DFT results

Formula; Space group; Case; Functional; Cell volume per atom [Å3/atom]
Cd1 Mg1 O3 Zn1; P3m1, no. 156; -0.5% biaxial strain in the (0001) plane; r2SCAN; 13.2
Ba1 Ga1 Ir1 Sr1; R3m, no. 160; -; HSE06; 35.1
As2 Cs1 K2 Rb1 Zn1; R3m, no. 160; -; HSE06; 41.0
Ni5PdCu2; I4/mmm; -; PET-OMat-S (machine-learned potential); 11.6
Hf1 O8 Zr3; I4̄2m, no. 121; -; PET-MAD-S 1.6 (machine-learned potential); 11.3
In4 S1 Se3; R3m, no. 160; at 0.5 GPa; r2SCAN+D4; 28.4
W3MoC4; Amm2; -; HSE12s+SOC; 10.2
K2Cd2SnTe4; C2/m; -; PET-MAD-S 1.6 (machine-learned potential); 35.1